Calculated properties

- aqueous [MoO2F4]³⁻, octahedral, doublet: B3LYP-D4/C-PCM with 12 explicit outer waters mean length of the Mo–F bonds 2.076 Å, average Mo–O(oxo) bond length 1.772 Å, number of hydrogen bonds accepted from the solute by outer-shell water molecules 0.00, total number of HBs accepted from the outer solvating waters 11
- Cl⁻ + NbFCl₃⁺ ion-pair channel of gas-phase NbFCl₄ under electron impact: B2GP-PLYP-D3(BJ)//ωB97X-D3(BJ) (remark: not checked against measurements) reaction threshold energy from thermochemistry at 0 K 7.42 eV
- a-HfO₂ (6.7 OH/nm²), trichloro(cyclopentadienyl)hafnium adsorbed on a full inhibitor layer of bis(dimethylamino)dimethylsilane (bound by SiMe2(NMe2)2 + H* → SiC4H12N* + C2H7N; 1.7 per nm²), less one molecule per cell,, 1.19 nm² slab cell, gas phase at 10 Pa: transition-state theory on optB88-vdW//r²SCAN+rVV10 (remark: not checked against measurements; one patch of a glass that a learned potential made; with estimated vibrations) log₁₀ of the equilibrium fractional surface coverage of the undissociated molecule at 250 °C, reactions excluded -3.8
- bare Mo(110), reaction EtI → C2H5* + I* (EtI = iodoethane), 1.12 nm² cell: r²SCAN+rVV10 (remark: not checked against measurements) reaction energy before product desorption, relative to the separated reactants -3.74 eV
- polar orthorhombic (Pca21) ZrO2 with Ba on 3.12% of the cation sites and compensating vacancies on 1.56% of the O sites, (111) film at -2% biaxial strain, one quasi-random Zr31BaO63 cell, single domain, axis 1 the long one and 3 along the polarization as counted from fluorite: DFT-LDA (remark: not checked against measurements) d33,f along the film normal -4.10 pm/V
- the reaction 1/2 [RhCl(PF3)2]2(g) + 1/4 Si2H6(g) → Rh(s) + 2 PF3(g) + 1/2 SiCl2(g) + 3/4 H2(g): CCSD(T) with measured sublimation enthalpies enthalpy of reaction at 298 K 0.87 eV
- aqueous complexation reaction [Co(H₂O)₆]2+ + CH₅N = [Co(CH₅N)(H₂O)₅]2+ + H₂O, ligand, in any protonation state: methylamine: LC-ωPBE-D3(BJ)/SMD//B3LYP-D4 with no outer waters (remark: the same calculation in ωB97M-V/SMD missed its lab check; the method's mean absolute error on like measurements is 8.8 log units) log10 of the complex formation constant at 25 °C 4.6
- RhAl (CsCl prototype) with Al-for-Rh substitution at the asymmetric (3 4̄ 0)/(2 1̄1 10) CSL boundary (Σ75, 52.2°), 1.5 antisites per square nanometer, most stable of the structures examined: RPBE (remark: not checked against measurements; a lower structure may exist) average ΔE_seg per antisite with respect to substitution in bulk RhAl (negative values favor segregation) -2.46 eV
- intermediate of the Ga(OH)F(H₂O)-OGa(OH)₂(H₂O) + H₃PO₄ reaction (Ga₂O₃ cluster model, Ga–O cleavage, in water), 3 further explicit waters, etchant at 1 mol/L, a path on which the metal first binds the new group; at this point: with the bond whole and a new group other than water on the metal: ωB97M-V/SMD//B3LYP-D4 bond order (Wiberg) of the Ga–O linkage to the departing fragment 0.44, IAO charge on the central Ga atom 1.42 e, IAO charge on the leaving O -0.81 e
- Si(111), with one H on each top Si atom, then modified (H replaced by F: 5.2 per nm²), recoil ejection of SiF from the surface, kick along the outward normal to the group SiF as a whole, which has 3 Si-Si bonds to the surface and whose Si lies 1.62 Å below the highest atom, 1.15 nm² cell at 0 K: r²SCAN+rVV10 on r²SCAN geometries (remark: the same calculation in r2SCAN missed its lab check on differences between elements' cohesive energies) single-point removal energy of neutral SiF with no geometry optimization 6.36 eV
- isolated neutral S–Ge diatomic system, lowest-energy electronic solution found, vs. two non-interacting atoms: scalar-relativistic MP2 (remark: not checked against measurements) interaction energy at a separation of 1.1 Å 49.67 eV, interaction energy at a separation of 1.2 Å 30.53 eV, interaction energy at a separation of 1.3 Å 17.31 eV, interaction energy at a separation of 1.4 Å 8.352 eV, interaction energy at a separation of 1.5 Å 2.439 eV, interaction energy at a separation of 1.6 Å -1.339 eV
- wurtzite gallium nitride, hydrogen interstitial complexed with a nitrogen self-interstitial, minimum-energy configuration at every charge state: DD-r²SCAN (remark: the pair may not be bound; not checked against measurements) lowest principal value of the elastic dipole tensor for q = +2, E_F = E_VBM (positive = expansive) 13.9 eV, middle eigenvalue of the elastic dipole tensor, charge state +2, E_F at the valence band maximum (positive for lattice expansion) 18.5 eV, elastic dipole tensor, max. principal value (q = +2, E_F at VBM, > 0 for expansion) 28.8 eV
- non-crystalline In-Ga oxide of metal composition In:Ga = 1:5, In atom (bonded to 5 O; 3.51 Å from the defect) at an O vacancy holding one H (charge -1; as H on metal; the missing O was bonded to 1 In and 3 Ga; nearest metals Ga at 1.5 Å, Ga at 2.1 Å, Ga at 2.1 Å, In at 2.3 Å and In at 3.5 Å): r2SCAN meta-GGA (remark: such values missed their lab check, which had only other elements; a learned potential made the glass; metals trap two of the electrons, and in HSE06 such forms are almost never as stable as charge +1) ¹¹⁵In quadrupolar coupling constant C_Q -150 MHz, EFG asymmetry parameter η 0.71
- SiCl₂ adspecies on the Si termination of TaSi₂(101̄2): optB88-vdW//rev-vdW-DF2 (remark: the same calculation in rev-vdW-DF2 missed its lab check) adsorbate binding energy (negative = attractive) -1.97 eV, formation energy relative to HCl(g), SiH₄(g) and H₂(g) -2.23 eV
- bare 4H-SiC(11-20), etch step CH3F(g) → CH3 (on 1 Si) + F (on 1 Si) (CH3F breaking its C-F bond), 1.07 nm² supercell: RPBE//r²SCAN+rVV10 (remark: not checked against measurements; its electronic state is in doubt) reaction energy relative to the separated reactants -2.25 eV
- perovskite-structured PbZrO₃, R3c, stress-free, axes a_pc ≤ b_pc ≤ c_pc: DFT-LDA (remark: this method missed its lab check) lattice parameter a 4.107 Å, unit-cell dimension b 4.108 Å, c lattice parameter 4.108 Å, formula-unit volume 69.30 Å^3
- SiH₂I₂* → SiHI₂* + H* on the Si-terminated NbSi₂(101̄2) surface: r²SCAN+rVV10//rev-vdW-DF2 (remark: the same calculation in rev-vdW-DF2 missed its lab check; an adsorbate has partly split; it probably has a faster way to split; no saddle, as the path falls straight to the products; further bonds break past the saddle) energy barrier of the proposed pathway from the adsorbed reactant 0.21 eV
- yttrium monosilicide (Cmcm), yttrium self-interstitial: PBEsol + transition-state theory with r²SCAN vibrations (remark: the same calculation in r2SCAN missed its lab check on diffusion in compounds) log10 of the defect diffusion coefficient along the a axis in cm²/s at 300 °C -8.7
- layered hexagonal GaN doped with 50 cat% Sc, held flat, ε_xx = ε_yy = +1% referred to the wurtzite phase's (0001) plane, one SQS realization, Ga₂₄Sc₂₄N₄₈: r²SCAN+rVV10 mean Bader net atomic charge on gallium 1.67 e, mean Bader net atomic charge on scandium 1.88 e, mean Bader net atomic charge on nitrogen -1.77 e
- F⁻ production by DEA to gas-phase SiFBr₃ with SiBr₃ as the neutral fragment: PBE0-D3(BJ)//ωB97X-D3(BJ) (remark: not checked against measurements) reaction threshold energy from thermochemistry at 0 K 2.90 eV
- amorphous In-Ga-Zn oxide (In:Ga:Zn = 1:1:4), O atom (bonded to 1 Ga and 2 Zn; 3.25 Å from the defect) at an O vacancy (charge 0; the missing O was bonded to 1 In and 3 Zn; nearest metals Zn at 1.5 Å, Zn at 1.7 Å, In at 1.9 Å, Zn at 2.5 Å and Zn at 3.6 Å): LAK on r²SCAN geometries (remark: such values missed their lab check; a learned potential made the glass) ¹⁷O C_Q 4.51 MHz
- MoF₂Cl₂ + Cl channel of gas-phase MoF₂Cl₃ dissociation: ωB97M-V//ωB97X-D3(BJ) (remark: not checked against measurements) BDE(0 K) 2.15 eV
- unimolecular decomposition TiCl₂(OH)₂⁻ → Cl⁻ + TiCl(OH)₂ in vacuum: ωB97M-V//ωB97X-D3(BJ) (remark: not checked against measurements) dissociation energy at 0 K 2.30 eV
- a single Os adatom at an A step (with a square microfacet) of Os(0001): transition-state theory on r²SCAN+rVV10 (remark: this method missed its lab check on barriers) on-terrace surface-diffusion hopping rate per path at 25 °C 0.020 s⁻¹, on-terrace surface-diffusion hopping rate per path at 100 °C 15 s⁻¹, on-terrace surface-diffusion hopping rate per path at 250 °C 28000 s⁻¹, on-terrace surface-diffusion hopping rate per path at 400 °C 1.8e+06 s⁻¹
- Pd2Si (P-62m), Pd vacancy, site of multiplicity 3 and symmetry m2m, lowest such form found: PBEsol + dilute-defect thermodynamics with r²SCAN vibrations (remark: the same calculation in r2SCAN missed its lab check on diffusion in compounds; the vibrations may not be converged with the k-points; the crystal distorts easily, so it may depend on the cell; may be far off, as the crystal is nearly unstable) log10 c_eq (per lattice site) at 400 °C, stoichiometric composition -10.0, log10 of the equilibrium defect concentration per lattice site at 400 °C with 0.2 at.% excess Pd -13.6, log10 of the equilibrium defect concentration per lattice site at 400 °C with 0.2 at.% excess Si -6.2
- NH₃ on a-SiO₂ with 2.1 Me3SiO and 2.1 OH per nm², 0.69 intact molecules per nm²: ωB97M-V//r²SCAN+rVV10 (remark: not checked against measurements; distant slab atoms move, so it may depend on the cell's size; one small patch, and a learned potential made the glass; the surface is metastable, as it has a lower form) electronic adsorption energy ΔE_ads, exothermic negative -0.66 eV
- isolated neutral Pd–Pt diatomic system, lowest-energy electronic solution found, vs. two non-interacting atoms: scalar-relativistic PBE0 (remark: not checked against measurements; lacks spin-orbit coupling, which matters here) interaction energy at a separation of 1.8 Å 4.248 eV, interaction energy at a separation of 2 Å -0.138 eV, interaction energy at a separation of 2.2 Å -1.525 eV
- ferroelectric orthorhombic zirconia, manganese atom occupying a zirconium lattice site: r²SCAN with HSE06 band edges (remark: this method missed its lab check on levels) ZPL for capture of a valence-band hole (initial charge state -2) 2.99 eV, lattice relaxation energy for hole capture by the -2 charge state 1.12 eV, average vibrational quantum for hole capture by a center of charge -2 55 meV, lower bound on the electron–phonon coupling strength (Huang–Rhys S) for hole capture at defect charge -2 20.2, classical hole capture barrier from the configuration coordinate diagram (initial charge -2) 0.78 eV, full width at half maximum of the emission band at 300 K for hole capture at charge -2 0.66 eV
- HZO (Pc), copper atom occupying a hafnium lattice site, polar orthorhombic phase, Hf and Zr in alternate (001) planes, charge +1, spin 2, about C1 symmetry, nucleus: Cu with 6 O at 1.94 to 2.22 Å, part of the defect and with the most spin: HSE06 hybrid DFT (remark: transition-metal guests' couplings missed their lab check; this charge is never the stable one; a lower, rearranged state exists; much of the isotropic part may be the PAW potential's error; the orbital term is left out, and may be large) ⁶³Cu A-tensor eigenvalue with the smallest absolute value -150 MHz, ⁶³Cu hyperfine A-tensor eigenvalue with the second-largest absolute value -173 MHz, principal value of A(⁶³Cu) with the largest magnitude -186 MHz, core-electron part A_1c of the ⁶³Cu contact hyperfine coupling -78.1 MHz
- isolated neutral Cu–Pb diatomic system, Φ = V/V_C, with V_C the bare-nucleus Coulomb repulsion, lowest electronic state found: scalar-relativistic r²SCAN (remark: not checked against measurements; lacks spin-orbit coupling, which matters here) φ(r = 1 Å) 0.00579, φ(r = 1.1 Å) 0.00401, φ(r = 1.2 Å) 0.00274, φ(r = 1.3 Å) 0.00186, φ(r = 1.4 Å) 0.00125, φ(r = 1.5 Å) 0.000830
- Zn-Zr co-doped wurtzite AlN with 25% Zn and 25% Zr on the cation sites, stress-free, Al₂₄Zn₁₂Zr₁₂N₄₈ SQS supercell, one configuration, monodomain: DFT-LDA (remark: not checked against measurements) elastic stiffness C11 277 GPa, elastic stiffness C12 149 GPa, elastic stiffness C13 133 GPa, elastic stiffness C33 208 GPa, elastic stiffness C44 82 GPa
- adsorbed CoF₂ on Co/Si-terminated CoSi(100): detailed balance with unit sticking on RPBE//rev-vdW-DF2 (remark: the same calculation in rev-vdW-DF2 missed its lab check on binding energies; some starts fell apart, so it may be short-lived) desorption rate constant at 200 °C, log10(k/s⁻¹) -4.8, desorption rate constant at 300 °C, log10(k/s⁻¹) -1.0, desorption rate constant at 400 °C, log10(k/s⁻¹) 1.7